At the PET-OMat-S (machine-learned potential) level, Fe3PdNi12 (P4/mmm, No. 123) shows a C44 of 124.9 GPa, a Poisson's ratio νH in the Hill approximation of 0.283, a longitudinal sound velocity vl (polycrystalline) of 5.766 km/s, an isotropic aggregate VS of 3.170 km/s and a Debye characteristic temperature from elastic data of 469.5 K. At the MACE-MPA-0 (machine-learned potential) level, HfCo2P2 (I4/mmm) shows a C44 of 74.26 GPa, a Poisson's ratio νH in the Hill approximation of 0.327, a longitudinal sound velocity vl (polycrystalline) of 5.792 km/s, an isotropic aggregate VS of 2.938 km/s and a Debye characteristic temperature from elastic data of 422.3 K. According to MACE-MPA-0 (machine-learned potential), MoMnIr2 (P4/mmm, No. 123) has a C44 of 190.3 GPa, a Poisson's ratio νH in the Hill approximation of 0.229, a longitudinal sound velocity vl (polycrystalline) of 5.526 km/s, an isotropic aggregate VS of 3.277 km/s and a Debye characteristic temperature from elastic data of 447.0 K. According to MACE-MPA-0 (machine-learned potential), Al4SnSb2Se (I-42m, No. 121) (keeping the Ga4SnSb2Se lattice) has a C44 of 26.38 GPa, a Poisson's ratio νH in the Hill approximation of 0.313, a longitudinal sound velocity vl (polycrystalline) of 4.461 km/s, an isotropic aggregate VS of 2.328 km/s and a Debye characteristic temperature from elastic data of 252.8 K. At the PET-OMat-S (machine-learned potential) level, Ni2Cu2Zn (R-3m, No. 166) shows a C44 of 47.20 GPa, a Poisson's ratio νH in the Hill approximation of 0.329, a longitudinal sound velocity vl (polycrystalline) of 5.105 km/s, an isotropic aggregate VS of 2.579 km/s and a Debye characteristic temperature from elastic data of 378.7 K. According to rVV10, ordered Sn0.5Ge0.5S (P4/mmm, No. 123) has a C44 of 22.12 GPa, a Poisson's ratio νH in the Hill approximation of 0.260, a longitudinal sound velocity vl (polycrystalline) of 4.756 km/s, an isotropic aggregate VS of 2.708 km/s and a Debye characteristic temperature from elastic data of 313.3 K. At the LDA level, Ba2Sc2Sn2O (I4/mmm) shows a C44 of 19.07 GPa, a Poisson's ratio νH in the Hill approximation of 0.239, a longitudinal sound velocity vl (polycrystalline) of 3.940 km/s, an isotropic aggregate VS of 2.306 km/s and a Debye characteristic temperature from elastic data of 257.7 K. According to PET-MAD-S 1.6 (machine-learned potential), WMo4Si3 (I4/mcm, No. 140) has a C44 of 105.0 GPa, a Poisson's ratio νH in the Hill approximation of 0.271, a longitudinal sound velocity vl (polycrystalline) of 6.428 km/s, an isotropic aggregate VS of 3.604 km/s and a Debye characteristic temperature from elastic data of 491.9 K.